First-principles data

## single Sc_Si defect 0.5 Å beneath the Si-terminated t-MoSi2(112) surface, Sc displaced from the lattice site after relaxation
rev-vdW-DF2 results
remark: this method missed its lab check on pure metals
substitution energy of Sc for Si relative to bulk Sc and bulk Si: -0.81 eV
segregation energy E_seg with respect to the same type of site at a depth of 4.4 Å (negative if this site is favoured): -1.60 eV

## Cu GB diffusion, Σ5 (001) twist boundary in fcc Ir
RPBE results
remark: the same calculation in r2SCAN missed its lab check
[310] diffusion activation energy, migration plus any defect formation: 2.20 eV
[-130] diffusion activation energy, migration plus any defect formation: 2.22 eV
change in diffusion activation energy from bulk to boundary (direction of lowest activation energy): -1.61 eV
Q_gb − Q_v + E_seg (minimum over directions, E_seg < 0 for segregation): -1.86 eV

## excess Mo atom in non-crystalline Ta3N5, charge state 0, averaged over cells
r2SCAN+rVV10 on r2SCAN geometries results
remark: not checked against measurements; a learned potential made the glass; charge or spin leaves the guest in some cells; a saddle is unconfirmed
energy barrier to migrate 10 Å from the most stable site: 3.66 eV

## [Ba(C3H2O4)(OH)(H2O)5]- (solvent: water), dodecahedral, singlet, ligand bound by 2 carboxyl O; ligand, in any protonation state: malonate
B3LYP-D4/C-PCM with 12 explicit outer waters results
remark: a species may have a lower form
avg. d(Ba–O_carboxyl): 2.877 angstrom
⟨r(Ba–O_OH)⟩: 2.711 angstrom
Ba–water bond distance (avg.): 2.870 angstrom
number of H-bonds donated to outer-shell waters: 7
number of hydrogen bonds accepted from outer-sphere water molecules: 10

## LaAlO3 in the amorphous state, reaction Al-O + CH3OH → Al-OCH3 + H-O of one molecule with one Al-O bond, for cleavage of one typical 1.75 Å bond between the Al under attack (bound to 4 O) and the departing O (bound to 2 Al and 2 La, at 85°, 121° and 126° to that bond)
rev-vdW-DF2 on r2SCAN+rVV10 geometries results
remark: the same calculation in r2SCAN+rVV10 missed its lab check on reaction energies; a learned potential made the glass; other bonds change too; the search is unsure in glasses with a metal; the attacked bond doesn't fully break
product-state energy with the free molecule plus empty glass as the zero of energy (negative = more stable): 2.24 eV

## H interstitial in an amorphous In-Hf mixed oxide (In:Hf = 5:1 by moles of metal), 155-atom cell, configuration 3
r2SCAN + transition-state theory results
remark: a learned potential made the glass; the activation energy is too high, to judge by measurements on In-Ga-Zn oxides
log₁₀(D / cm² s⁻¹) in charge state +1 at 100 °C: -16.8
log₁₀(D / cm² s⁻¹) in charge state +1 at 200 °C: -13.6
log₁₀(D / cm² s⁻¹) in charge state +1 at 300 °C: -11.5
log₁₀(D / cm² s⁻¹) in charge state +1 at 400 °C: -10.1

## rutile GeO2 (P42/mnm) with Mo/(Mo+Ge) = 4.17% (1.5×10²¹ cm⁻³), periodic neutral impurities, r2SCAN lattice of the undoped host
r²SCAN results
remark: not checked against measurements
mean normal strain (ε_xx + ε_yy + ε_zz)/3 on freeing the cell: 0.344 %
c-axis lattice strain upon cell relaxation: 0.519 %
in-plane lattice strain (⊥ c) on relaxing the cell: 0.257 %
linear lattice dilation per unit dopant density: 2.31 Å3
theoretical shift in band-gap energy when only the dopants' lattice strain is included: -0.155 eV

## amorphous In-Ga-Zn oxide (In:Ga:Zn = 1:4:1), Zn atom (bonded to 4 O at 1.91 to 2.01 Å), defect-free, quenched sample 3
LAK on r2SCAN geometries results
remark: such values missed their lab check; a learned potential made the glass
⁶⁷Zn quadrupole coupling C_Q (eQV_zz/h): -16.3 MHz

## reactant-complex minimum on the gas-phase potential energy surface for the oxidative addition Ru(CH2CHCH2)2 + HCl → RuH(CH2CHCH2)2Cl, singlet state
r2SCAN-D4//ωB97X-D3(BJ) results
remark: not checked against measurements
H_rel (298 K, separated reactants as zero): -42.5 kJ mol⁻¹

## MgSiO3 in the amorphous state, reaction Si-O + HBr → Si-Br + H-O of one molecule with one Si-O bond, attack on Si with 4 O ligands, at one bond of length 1.64 Å selected for a low TS, leaving O attached to 2 Si and 1 Mg at 124° and 130° relative to the bond
r2SCAN on r2SCAN+rVV10 geometries results
remark: not checked against measurements; a learned potential made the glass; other bonds change too; the search is unsure in glasses with a metal
E(pre-reaction complex) − E(empty glass) − E(free molecule): 1.32 eV

## Si(111), with one H on each top Si atom, then modified (added HF: 0.9 per nm²), recoil ejection of H from the surface, kick along the outward normal to the H atom, which has 1 H-Si bond to the surface and lies 0.69 Å below the highest atom, 1.15 nm² cell at 0 K
r2SCAN molecular dynamics results
remark: this method missed its lab check on differences between elements' cohesive energies; from the kinematics of one elastic head-on hit from behind, so not a sputtering threshold
min. He ion impact energy for threshold recoil: 5.53 eV
min. Ne ion impact energy for threshold recoil: 19.6 eV
min. Ar ion impact energy for threshold recoil: 37.0 eV
min. Kr ion impact energy for threshold recoil: 75.6 eV
min. Xe ion impact energy for threshold recoil: 117 eV
threshold electron energy for knock-on ejection: 1.63 keV

## wurtzite AlN, Ti–S defect pair (Ti_Al–S_N), charge +1, spin 1/2, about Cs symmetry, nucleus: S with 3 Al at 2.21 Å and 1 Ti at 2.36 Å, part of the defect, 2.36 Å from the atom with the most spin
HSE results
remark: the isotropic part lacks core polarization
A_iso(³³S): -8.37 MHz
anisotropic ³³S hyperfine parameter b (A∥ = a + 2b): -0.64 MHz

## the reaction HI* → H* + I* on Rh(111) precovered with 1.9 (Cp) per nm², 1.57 nm² cell
rev-vdW-DF2 results
remark: not checked against measurements
reaction energy with each species adsorbed separately: -2.07 eV

## zinc-blende SiC, Pt dopant on a Si site, net magnetization 0 μB (q = +2), 1 μB (q = +1)
DD-r2SCAN + one-dimensional multiphonon theory with HSE06 coupling results
remark: the same atoms are lower as another defect; the carrier changes its orbital on the way; from an extrapolated curve; other routes probably dominate; such values missed their lab check badly, and real capture can be far faster
electron trapping cross-section at room temperature, direct multiphonon mechanism, trap charge +2 before capture: 1.1e-22 cm²

## gaseous MoCp2(OMe)2, name: bis(cyclopentadienyl)dimethoxomolybdenum
binary-encounter-Bethe (BEB) theory on G0W0 levels//ωB97X-D3(BJ) results
remark: not checked against measurements
maximum total electron-impact ionization cross section: 42.0 Å²
electron energy E_max at peak ionization cross section: 72 eV

## hexagonal La2O3, vacancy–Zr defect pair (V_O–Zr_La), charge -2, spin 3/2, on the O site with 4 La at a mean 2.39 Å, about C3v symmetry, nucleus: O with 5 La at 2.44 to 2.80 Å, 5.24 Å from the atom with the most spin, mean of 3 alike
r2SCAN on HSE06 geometries results
oxygen-17 quadrupole coupling constant (QCC): 0.74 MHz
atomic spin population (Voronoi partitioning): -0.005 electrons